First-principles data

PBE0-D3(BJ)//ωB97X-D3(BJ) predicts that the gas-phase ligand-exchange reaction Al(CH3)2Cl + AlH(CH3)2 → AlH(CH3)Cl + Al(CH3)3 (remark: not checked against measurements) has a ΔH_rxn at 298 K of 4.9 kJ/mol.
r2SCAN-D4//PBE0-D3(BJ) gives the gas-phase reaction Al(iPr-amd)I2 → AlI2 + iPr-amd (iPr-amd: N,N'-diisopropylacetamidinate) (remark: not checked against measurements) an enthalpy of reaction at 298 K of 482.4 kJ/mol.
r2SCAN-D4//PBE0-D3(BJ) predicts that the gas-phase reaction AsEt3 + NH3 → AsEt2(NH2) + C2H6 (remark: not checked against measurements) has an enthalpy of reaction at 298 K of -7.5 kJ/mol.
r2SCAN-D4//ωB97X-D3(BJ) gives the gas-phase ligand-exchange reaction HfCl4 + Zn(C2H5)2 → Hf(C2H5)Cl3 + Zn(C2H5)Cl (remark: not checked against measurements) a ΔH_rxn at 298 K of 21.9 kJ/mol.
PBE0-D3(BJ) gives the gas-phase reaction cyclo[CH(CH2CH3)CH2CH2CH2CH2] → cyclo[CH2CH2CH2CH2CH] + C2H5 an enthalpy of reaction at 298 K of 335.9 kJ/mol and a ΔS_reaction (T = 298 K, P = 1 bar) of 193 J/(mol K).
r2SCAN+rVV10//PBE0-D3(BJ) gives the gas-phase reaction AlH2(hfac) → AlH(hfac) + H (hfac: hexafluoroacetylacetonate) (remark: not checked against measurements) an enthalpy of reaction at 298 K of 259.9 kJ/mol.
PBE0-D3(BJ)//ωB97X-D3(BJ) predicts that the gas-phase reaction Al(CH3)3 + Si(OH)3(Si(OH)3) → Al(Si(OH)3)(CH3)2 + Si(OH)3(CH3) (second reactant: a molecular model of an oxygen vacancy, which is an Si-Si bond; surface modeled: silica) (remark: not checked against measurements; the pair has a much lower bound form, so the molecule may stay on the site instead) has a ΔH_rxn at 298 K of -8.6 kJ/mol.
r2SCAN-D4//PBE0-D3(BJ) gives the gas-phase reaction Si(tBu)4 → SiH(tBu)3 + Me2C=CH2 (remark: not checked against measurements) an enthalpy of reaction at 298 K of 46.2 kJ/mol.